{"compound": "Ta₄CS₅", "space_group": "C2/m", "method": "PET-OMAD-S (machine-learned potential)", "compression modulus [GPa]": 99}